Simulation summary

[ωB97M-V/C-PCM//B3LYP-D4] aqueous oxidation of the Si-P bond of SiH2(OH)-PH2 (a cluster model of phosphorus-doped silicon) by peracetic acid, with 3 more explicit water molecules and 1 mol dm⁻³ etchant, oxidation in more than one step, not the most favourable route found (remark: this method missed its lab check): ΔG‡(25 °C, largest rise from reactants or any earlier minimum) = 92.4 kJ mol⁻¹
[rev-vdW-DF2] CH3CHCHC(CH3)O adsorbed on θ-CuAl2(001) with Al termination: change in zero-point energy upon adsorption = 0.02 eV, Bader charge on the adsorbate (net) = -1.60 e, Δφ on adsorption at 1.46 nm² per adsorbate = -0.35 eV, highest harmonic wavenumber of the adsorbate = 3038 1/cm
[r2SCAN+rVV10//rev-vdW-DF2] C2H6(a) → C2H5(a) + H(a) on the (110) face of CsCl-prototype RuSi terminated by both Ru and Si (remark: the same calculation in rev-vdW-DF2 missed its lab check): forward barrier E_a,fwd, referenced to the adsorbed reactant = 1.01 eV, transition-state energy referenced to the vapour-phase reactant = 0.71 eV
[DFT (r2SCAN)] wurtzite GaN co-doped with Li (4.17% of cation sites) and Si (8.33% of cation sites), zero stress, one Ga42Si4Li2N48 special quasirandom structure (SQS) (remark: not checked against measurements): static dielectric constant perpendicular to c at fixed strain = 9.65, clamped static relative permittivity along the c axis = 10.63